Simulation summary

Crystal	System	Functional	Remark	Result
amorphous InGaZnO4 of low density (5.53 g/cm³)	In atom (neighbours O at 2.05, 2.18, 2.20 and 2.31 Å; nearest metal Zn at 3.04 Å; 1.93 Å from the defect) with the most spin in its sphere at an O vacancy holding one H (charge 0; as H on metal; the missing O was bonded to 2 In and 1 Zn; nearest metals In at 1.9 Å, In at 2.3 Å, Zn at 2.4 Å, In at 3.2 Å and Zn at 3.3 Å)	LAK on r2SCAN geometries	a learned potential made the glass; this form is never the stable one in HSE06	s-orbital spin population in the atom's PAW sphere 0.159 electrons; p spin population ρp inside the atom's PAW sphere 0.106 electrons; spin-up minus spin-down d occupation in the atom's PAW sphere -0.001 electrons
amorphous GaZnO_x (Ga/Zn = 1/1)	Zn atom (neighbours O at 1.93, 1.95, 1.98 and 2.11 Å; H at 2.21 Å; nearest metal Ga at 2.98 Å; 2.21 Å from the defect) at interstitial H (charge 0; as H on metal; nearest metals Zn at 1.8 Å, Zn at 1.9 Å, Zn at 2.2 Å, Zn at 2.6 Å and Zn at 2.8 Å)	LAK on r2SCAN geometries	a learned potential made the glass; the structure isn't a minimum in HSE06; this form is never the stable one in HSE06	s-orbital spin population in the atom's PAW sphere -0.004 electrons; p spin population ρp inside the atom's PAW sphere -0.003 electrons; spin-up minus spin-down d occupation in the atom's PAW sphere 0.015 electrons
amorphous In-Ga-Zn-O (In:Ga:Zn = 1:3:2)	O atom (neighbours Ga at 1.85 Å (which has 4 O), Ga at 1.87 Å (3 O), In at 2.19 Å (5 O); 2.65 Å from the defect) at an O vacancy (charge +1; the missing O was bonded to 3 In and 1 Ga; nearest metals Ga at 1.8 Å, In at 2.4 Å, In at 2.5 Å, In at 2.6 Å and Zn at 3.0 Å)	LAK on r2SCAN geometries	a learned potential made the glass; this form is never the stable one in HSE06	s-orbital spin population in the atom's PAW sphere 0.007 electrons; p spin population ρp inside the atom's PAW sphere 0.045 electrons
amorphous In-Ga-Zn oxide (In:Ga:Zn = 2:1:3)	Zn atom (neighbours O at 1.91, 1.98, 2.02 and 2.09 Å; H at 1.83 Å; nearest metal Zn at 2.87 Å; 1.83 Å from the defect) at interstitial H (charge 0; as H on metal; nearest metals Zn at 1.8 Å, Zn at 1.9 Å, Zn at 2.6 Å, Ga at 2.6 Å and Zn at 3.0 Å)	LAK on r2SCAN geometries	a learned potential made the glass; the structure isn't a minimum in HSE06; this form is never the stable one in HSE06	s-orbital spin population in the atom's PAW sphere -0.005 electrons; p spin population ρp inside the atom's PAW sphere 0.003 electrons; spin-up minus spin-down d occupation in the atom's PAW sphere 0.053 electrons
amorphous In-Ga-Zn-O (In:Ga:Zn = 1:1:2)	Zn atom (neighbours O at 1.94, 1.99, 2.07 and 2.08 Å; H at 1.86 Å; nearest metal Zn at 2.90 Å; 1.86 Å from the defect) at an O vacancy holding two H (charge +1; as two H on metals; the missing O was bonded to 1 Ga and 2 Zn; nearest metals Ga at 1.9 Å, Zn at 2.0 Å, Zn at 2.2 Å, Zn at 3.2 Å and Ga at 3.3 Å)	HSE06 on r2SCAN geometries	a learned potential made the glass; the structure isn't a minimum in HSE06; this form is never the stable one in HSE06	s-orbital spin population in the atom's PAW sphere -0.008 electrons; p spin population ρp inside the atom's PAW sphere 0.001 electrons; spin-up minus spin-down d occupation in the atom's PAW sphere 0.045 electrons
amorphous In-Ga-Zn-O (In:Ga:Zn = 2:1:2)	H atom (neighbours Ga at 1.75 Å (which has 4 O), Ga at 1.87 Å (4 O); nearest O at 2.56 and 2.60 Å) at an O vacancy holding one H (charge 0; as H on metal; the missing O was bonded to 2 In and 1 Ga; nearest metals Ga at 1.6 Å, In at 1.8 Å, In at 3.2 Å, Ga at 3.2 Å and Zn at 3.5 Å)	r2SCAN	a learned potential made the glass; this form is never the stable one in HSE06	s-orbital spin population in the atom's PAW sphere 0.029 electrons
amorphous Ga-Zn oxide (Ga:Zn = 5:1)	Ga atom (neighbours O at 1.80, 1.83, 1.88 and 1.89 Å; nearest metal Ga at 3.07 Å; 4.41 Å from the defect) at an O vacancy holding one H (charge 0; as H on metal; the missing O was bonded to 3 Ga; nearest metals Ga at 1.6 Å, Ga at 1.7 Å, Ga at 1.9 Å, Zn at 3.2 Å and Ga at 3.3 Å)	r2SCAN	a learned potential made the glass; this form is never the stable one in HSE06	s-orbital spin population in the atom's PAW sphere 0.011 electrons; p spin population ρp inside the atom's PAW sphere 0.011 electrons; spin-up minus spin-down d occupation in the atom's PAW sphere 0.002 electrons
amorphous In-Zn oxide (In:Zn = 1:2)	O atom (neighbours In at 2.15 Å (which has 4 O), In at 2.17 Å (5 O), In at 2.23 Å (4 O); 4.99 Å from the defect) with the most spin in its sphere at an O vacancy (charge +1; the missing O was bonded to 2 In and 2 Zn; nearest metals Zn at 2.1 Å, Zn at 2.2 Å, In at 2.3 Å, In at 2.6 Å and Zn at 3.3 Å)	r2SCAN	a learned potential made the glass; it may ionize in a larger cell; this form is never the stable one in HSE06	s-orbital spin population in the atom's PAW sphere 0.013 electrons; p spin population ρp inside the atom's PAW sphere 0.132 electrons
amorphous Ga2O3 (a-Ga2O3)	Ga atom (neighbours O at 1.85, 1.85, 1.88 and 1.90 Å; nearest metal Ga at 2.95 Å; 4.99 Å from the defect) at an O vacancy (charge +1; the missing O was bonded to 3 Ga; nearest metals Ga at 1.7 Å, Ga at 2.1 Å, Ga at 2.4 Å, Ga at 3.2 Å and Ga at 3.4 Å)	r2SCAN	a learned potential made the glass; this form is never the stable one in HSE06	s-orbital spin population in the atom's PAW sphere 0.006 electrons; p spin population ρp inside the atom's PAW sphere 0.003 electrons; spin-up minus spin-down d occupation in the atom's PAW sphere 0.001 electrons
amorphous In-Ga-Zn-O (In:Ga:Zn = 1:2:1)	In atom (neighbours O at 2.07, 2.08, 2.12, 2.14 and 2.18 Å; nearest metal Zn at 2.87 Å; 5.19 Å from the defect) at an O vacancy holding one H (charge 0; as H on metal; the missing O was bonded to 1 In and 2 Ga; nearest metals Ga at 1.9 Å, In at 2.6 Å, Ga at 2.7 Å, In at 3.0 Å and In at 3.6 Å)	LAK on r2SCAN geometries	a learned potential made the glass; this form is never the stable one in HSE06	s-orbital spin population in the atom's PAW sphere 0.000 electrons; p spin population ρp inside the atom's PAW sphere 0.001 electrons; spin-up minus spin-down d occupation in the atom's PAW sphere 0.003 electrons
amorphous In-Ga-Zn oxide (In:Ga:Zn = 1:3:6)	Zn atom (neighbours O at 1.87 and 1.90 Å; nearest metal Zn at 2.90 Å; 1.74 Å from the defect) with the most spin in its sphere at an O vacancy (charge +1; the missing O was bonded to 1 Ga and 3 Zn; nearest metals Zn at 1.7 Å, Zn at 2.0 Å, Zn at 2.6 Å, Ga at 2.7 Å and Ga at 3.4 Å)	LAK on r2SCAN geometries	a learned potential made the glass; this form is never the stable one in HSE06	s-orbital spin population in the atom's PAW sphere 0.114 electrons; p spin population ρp inside the atom's PAW sphere 0.076 electrons; spin-up minus spin-down d occupation in the atom's PAW sphere -0.003 electrons
amorphous In-Ga-Zn-O (In:Ga:Zn = 4:2:3)	In atom (neighbours O at 2.10, 2.27, 2.35 and 2.48 Å; nearest metal Zn at 3.13 Å; 1.5 Å from the defect) with the most spin in its sphere at an O vacancy (charge +1; the missing O was bonded to 1 In, 1 Ga and 1 Zn; nearest metals In at 1.5 Å, Zn at 2.1 Å, Zn at 2.8 Å, Ga at 3.2 Å and Ga at 3.4 Å)	HSE06 on r2SCAN geometries	a learned potential made the glass; this form is never the stable one in HSE06	s-orbital spin population in the atom's PAW sphere 0.210 electrons; p spin population ρp inside the atom's PAW sphere 0.067 electrons; spin-up minus spin-down d occupation in the atom's PAW sphere 0.000 electrons